First-principles data

Calculations on a neutral molybdenum-on-selenium antisite (Mo_Se) in MoTaS3Se (space group P3m1, No. 156) (24-atom cell) with rev-vdW-DF2 yield a density of states within about 0.4 eV of the Fermi level of 0.456 states/eV per atom.